DFT results

Q: What does HISS give for H_i near the SiO2/Si-strained Si0.75Ge0.25(001) interface (depth of 1.9 Å in amorphous SiO2 from interface 2, 1 O neighbor(s) in charge state +1, 1 Si neighbor(s) in charge state -1) (remark: one site in one model; a lower state of another sort isn't counted; its depth differs with its charge; the same calculation in HSE06 missed its lab check)?
A: The (+1/-1) charge transition level above the VBM of Si0.75Ge0.25 is 0.83 eV.